## antiparallel bilayer HfSe2 sliding from AbC AcB to AbC BaC stacking, 8 GPa pressure applied perpendicular to the layers, first letter is the lowest site, anion sites in capitals
optB86b-vdW results
remark: not checked against measurements
lattice constant a (taken from the isolated layer and kept fixed): 3.728 Å
change in the electrostatic potential rise from the vacuum below to the vacuum above: -194.9 mV
switchable 2D polarization (half the absolute change in out-of-plane dipole moment per unit area): 0.863 pC/m
C11 component of the monolayer's 2D stiffness tensor: 73.1 N/m
C12 component of the monolayer's 2D stiffness tensor: 13.6 N/m

## 5-layer stack of InSe in AbbA BccB CaaC AbbA BccB stacking, stacking sequence read from the bottom up, capital letters denote anions
DFT-LDA results
remark: not checked against measurements
lattice constant a (taken from the isolated layer and kept fixed): 3.951 Å
out-of-plane potential difference (top minus bottom, in vacuum): -41.3 mV
out-of-plane polarization P_2D (positive upward): -0.366 pC/m

## 5-layer-thick MoSe2 nanosheet stacked in the order AbA, CaC, AbA, CaC, AbA, stacking sequence read from the bottom up, capital letters denote anions
r2SCAN+rVV10 results
lattice constant a (taken from the isolated layer and kept fixed): 3.302 Å
out-of-plane potential difference (top minus bottom, in vacuum): 0.0 mV
out-of-plane polarization P_2D (positive upward): 0.000 pC/m

## single layer of In2S3 adopting an α-In2Se3-type lattice, under -4% biaxial strain, relaxed from a polar initial structure, fourfold-coordinated metal at the bottom and sixfold-coordinated metal on top
DFT (PBEsol) results
remark: not checked against measurements; another form is lower than the polar one
lattice parameter a: 3.706 Å
thickness t between the top and bottom planes of atoms: 6.56 Å
height of the middle anion above the metals' mean: 0.364 Å
out-of-plane polarization P_2D (positive upward): -13.62 pC/m
electrostatic potential offset of the upper vacuum from the lower vacuum: -1.538 V
mean in-plane 2D stress (positive if tensile): -5.14 N/m

## a bilayer of α-In2Se3 (fourfold side up) on α-In2Se3 (fourfold side down) sliding from AbBcA BaCcB to AbBcA CbAaC stacking, at -1% biaxial strain, sites lettered from the bottom, anions in capitals
rev-vdW-DF2 results
remark: not checked against measurements; a layer's own planes slip at some shifts, so it may keep its form only by symmetry
in-plane lattice constant held at that of the equally strained single layer: 4.016 Å
change in the electrostatic potential rise from the vacuum below to the vacuum above: -61.4 mV
switchable 2D polarization (half the absolute change in out-of-plane dipole moment per unit area): 0.272 pC/m

## 3-layer stack of BN in Ab Ca Ab stacking, stacking sequence read from the bottom up, capital letters denote anions
r2SCAN+rVV10 results
lattice constant a (taken from the isolated layer and kept fixed): 2.498 Å
out-of-plane potential difference (top minus bottom, in vacuum): 0.0 mV
out-of-plane polarization P_2D (positive upward): 0.000 pC/m

## a 5-layer stack of MoS2 in AbA BcB CbC BcB CaC stacking, sites lettered from the bottom, anions in capitals
r2SCAN+rVV10 results
lattice constant a (taken from the isolated layer and kept fixed): 3.171 Å

## parallel-stacked bilayer WS2 along the AbA BcB → AbA CaC sliding path, with +1% biaxial strain applied, stacking notation starts at the bottom, capitals mark anions
optB86b-vdW results
remark: not checked against measurements
in-plane lattice constant held at that of the equally strained single layer: 3.200 Å
change in the electrostatic potential rise from the vacuum below to the vacuum above: 121.3 mV
switchable 2D polarization (half the absolute change in out-of-plane dipole moment per unit area): 0.537 pC/m
C11 component of the monolayer's 2D stiffness tensor: 140.5 N/m
C12 component of the monolayer's 2D stiffness tensor: 29.6 N/m

## 5-layer stack of WSe2 in AbA BcB CaC BcB CbC stacking, stacking sequence read from the bottom up, capital letters denote anions
DFT-LDA results
remark: not checked against measurements
lattice constant a (taken from the isolated layer and kept fixed): 3.252 Å
out-of-plane potential difference (top minus bottom, in vacuum): -66.7 mV
out-of-plane polarization P_2D (positive upward): -0.591 pC/m

## 1L-WSe2 on 2L-MoSe2 (AbA CaC AbA stacking), site letters run upward, cations lowercase and anions uppercase, layers constrained to equal in-plane lattice constants
optB86b-vdW results
remark: not checked against measurements
lattice parameter a: 3.293 Å
interlayer binding energy per interface: 24.88 meV Å⁻²
out-of-plane potential difference (top minus bottom, in vacuum): 41.7 mV
out-of-plane polarization P_2D (positive upward): 0.369 pC/m

## parallel bilayer of WSi2N4 sliding from AbBcBbA BcCaCcB to AbBcBbA CaAbAaC stacking, stacking sequence read from the bottom up, capital letters denote anions
r2SCAN+rVV10 results
lattice constant a (taken from the isolated layer and kept fixed): 2.895 Å

## antiparallel bilayer of GaS on H-MoTe2 sliding from AbA BaaB to AbA CbbC stacking, site letters run upward, cations lowercase and anions uppercase, layers constrained to equal in-plane lattice constants
DFT-LDA results
remark: not checked against measurements
lattice parameter a: 3.498 Å
change in the electrostatic potential rise from the vacuum below to the vacuum above: 8.8 mV
switchable 2D polarization (half the absolute change in out-of-plane dipole moment per unit area): 0.039 pC/m
sliding barrier (out of AbA BaaB stacking): 26.76 meV per unit cell
sliding barrier per area (out of AbA BaaB stacking): 2.525 meV/Å²
sliding barrier (out of AbA CbbC stacking): 5.99 meV per unit cell

## a 4-layer stack of H-MoTe2 in AbA BcB CbC AcA stacking, sites lettered from the bottom, anions in capitals
optB86b-vdW results
remark: not checked against measurements
lattice constant a (taken from the isolated layer and kept fixed): 3.518 Å
interlayer binding energy per interface: 25.31 meV Å⁻²
out-of-plane potential difference (top minus bottom, in vacuum): 0.0 mV
out-of-plane polarization P_2D (positive upward): 0.000 pC/m

## bilayer of WSSe (S-W-Se from the bottom) on WSe2 sliding from AbA BaB to AbA CbC stacking, site letters run upward, cations lowercase and anions uppercase, layers constrained to equal in-plane lattice constants
optB86b-vdW results
remark: not checked against measurements
lattice parameter a: 3.262 Å
change in the electrostatic potential rise from the vacuum below to the vacuum above: -13.0 mV
switchable 2D polarization (half the absolute change in out-of-plane dipole moment per unit area): 0.058 pC/m

## a stack of MoS2, MoS2 and WS2 (bottom to top) in AbA BcB CbC stacking, sites lettered from the bottom, anions in capitals, strained to a common lattice
optB86b-vdW results
remark: not checked against measurements
lattice parameter a: 3.164 Å
interlayer binding energy per interface: 25.27 meV Å⁻²
out-of-plane potential difference (top minus bottom, in vacuum): -25.4 mV
out-of-plane polarization P_2D (positive upward): -0.225 pC/m